ωB97X-D3(BJ) gives gaseous SbCl2(NCO)⁻ (doublet, anion of: dichloro(isocyanato)antimony) a shortest Sb-Cl distance (center to ligand) of 2.559 Å, a longest Sb-Cl distance (center to ligand) of 2.591 Å, a Sb-N distance of 2.044 Å, a Cl-Sb-Cl angle of 175 degrees, a smallest Cl-Sb-N angle of 87 degrees and a largest Cl-Sb-N angle of 88 degrees.

PBEsol (partly with r2SCAN force constants) + T-matrix and Boltzmann transport predicts that the Si_{Ga} defect in alpha-Ga2O3 (charge +1, no free-carrier scattering, 1e20 defects/cm³) (remark: the same calculation in r2SCAN missed its lab check on dopants that give free carriers; the defect's scattering is probably a little low) has a mean phonon-defect scattering rate (1.5 THz) of 0.40 ns⁻¹, a mean phonon-defect scattering rate (2 THz) of 1.7 ns⁻¹, a mean phonon-defect scattering rate (3 THz) of 22 ns⁻¹, a mean phonon-defect scattering rate (4 THz) of 43 ns⁻¹, a mean phonon-defect scattering rate (6 THz) of 52 ns⁻¹ and a mean phonon-defect scattering rate (8 THz) of 80 ns⁻¹.

PBEsol on r2SCAN+rVV10 geometries gives polar o-HfO2 (100) (bulk Pmn2_1, free-standing slab, 3 cation layers) (indexed on a 3.4 × 5.1 × 3.8 Å cell, bare) (remark: not checked against measurements) an energy of the crystal that it was cut from relative to the bulk monoclinic (P21/c) phase of 115.1 meV per cation.

rev-vdW-DF2//r2SCAN+rVV10 gives the reaction Mo(CO)6 → Mo(CO)6* (between the inhibitors) at a full inhibitor layer of 2,2,6,6-tetramethyl-3,5-heptanedione (enol) (bound by Hthd → C11H19O2* + ½ H2; 1.3 per nm²) on clean tungsten (110) surface (1.48 nm² cell) (remark: not checked against measurements; the top may be a constrained point on the way into the layer) a transition-state energy (relative to the separated reactants) of 0.93 eV.